1. monoclinic PtBaAs2O8 (No. 12), Sb atom occupying an As lattice site, 1 of 6 replaced: MACE-MPA-0 (machine-learned potential) substitution energy 0.55 eV
2. ScZrIrAg (F-43m): r2SCAN meta-GGA electronic DOS in a window of about ±0.2 eV centered on the Fermi energy 0.762 states/eV per atom, mean Fermi velocity ⟨vF⟩ 3.501 10⁵ m/s
3. tetragonal YScRhPt intermetallic (No. 99), (110) face, 11.7 Å thick film: WC (remark: doubtful: it includes the strain energy of another functional's geometry) surface energy γ 1.32 J m-2
4. cubic Nb3Zn intermetallic (No. 223), neutral C interstitial, 32-site supercell, μ_Zn at the Zn-rich limit: HSE06 hybrid DFT (remark: doubtful: it includes the strain energy of another functional's geometry) energy of formation 0.42 eV
5. tetragonal MnSr2TeO6 (No. 87), (100) face, 5.6 Å thick film: HSE06 hybrid DFT (remark: not the ground state) ionization potential (IP) 6.11 eV
6. Li3VO4 (P2/c): DFT (PBEsol) hole effective mass mh* harmonically averaged over directions 1.341 m_e
7. Be2Cd2Zn3S7 (Cm), neutral S vacancy (next to 1 Be, 1 Cd and 2 Zn), 42-atom cell: r2SCAN meta-GGA mean outward displacement of first-shell atoms from the defect site -0.234 Å, displacement d_max of the most displaced host atom 0.856 Å
8. monoclinic magnesium tin iron fluoride (MgSnFeF6) (No. 5), (100) face, 5.3 Å thick film: r²SCAN+rVV10 largest single-site spin moment (m_max) 3.452 μ_B
9. Au2Ag (I4/mmm), Li substituting for Ag, 1 in 9: r2SCAN meta-GGA substitution energy -1.00 eV
10. L12 Ni3Pt (No. 221), (311) face, 4.3 Å thick film: r2SCAN meta-GGA electron work function 4.93 eV
11. tetragonal Pd2SeS (No. 77): PET-MAD-S 1.6 (machine-learned potential) VRH shear modulus G 27.34 GPa, aggregate Young's modulus Y (VRH) 76.03 GPa, highest Γ-point phonon frequency of the simulation cell 345.2 cm^-1, ΔH_mix relative to PdSe (P42/m) and PdS (P42/m) 20.96 meV atom⁻¹, Poisson's ratio (Voigt–Reuss–Hill average) 0.390, polycrystalline P-wave velocity 4.588 km s⁻¹
12. cubic magnesium carbide (Mg2C) (No. 225), (111) face, 18.8 Å thick film: HSE12s calculated minimum vertical band gap 1.445 eV
13. hexagonal MoPt3Ni3 intermetallic (No. 176), Zn atom occupying a Ni lattice site, 1 of 12 replaced: DFT (PBEsol) electronic DOS in a window of about ±0.4 eV centered on the Fermi energy 0.963 states/eV per atom
14. CeAgPb (P63mc): DFT (PBEsol) electronic DOS in a window of about ±0.4 eV centered on the Fermi energy 2.537 states/eV per atom, spin polarization near EF 76.82 %, largest single-site spin moment (m_max) 0.894 μ_B
15. tetragonal zirconium platinum germanide (ZrPt7Ge2) (No. 139), (100) face, 4.0 Å thick film: mBEEF electron work function 5.01 eV
16. trigonal yttrium scandium nitride (Y2ScN3) (No. 164), (11-20) face, 8.4 Å thick film: r2SCAN meta-GGA surface energy γ 2.52 J m-2
17. Tl2GeSe3 (P-1), B substituting for Ge, 1 in 6: r²SCAN+rVV10 (remark: doubtful: it includes the strain energy of another functional's geometry) substitution energy 1.19 eV
18. orthorhombic Pd3CuZn intermetallic (No. 63), (001) face, 8.1 Å thick film: WC (remark: doubtful: it includes the strain energy of another functional's geometry) surface energy γ 1.71 J m-2
19. monoclinic Pd2SeS3 (No. 7): rVV10 VRH shear modulus G 20.88 GPa, aggregate Young's modulus Y (VRH) 54.02 GPa, Poisson's ratio (Voigt–Reuss–Hill average) 0.294
20. tetragonal Al3PdCe, (100) face, 4.3 Å thick film: r2SCAN meta-GGA surface energy γ 1.47 J m-2
21. TaPd5Al4 (P4/mmm), (101) surface, 11.6 Å film: PET-OMat-S (machine-learned potential) surface energy γ 1.64 J m-2
22. cubic HfVMn4 intermetallic (No. 216): r2SCAN meta-GGA (remark: doubtful) electronic DOS in a window of about ±0.4 eV centered on the Fermi energy 0.786 states/eV per atom, spin polarization near EF 27.69 %, largest single-site spin moment (m_max) 2.323 μ_B
23. trigonal lanthanum bismuth sulfide (La3Bi2S) (No. 164), (11-20) face, 6.7 Å thick film: r²SCAN+SOC electronic DOS in a window of about ±0.2 eV centered on the Fermi energy 0.474 states/eV per atom
24. MnNiSe2 (P-3m1), (10-10) surface, 9.4 Å film: HSE06 hybrid DFT (remark: doubtful) largest single-site spin moment (m_max) 4.429 μ_B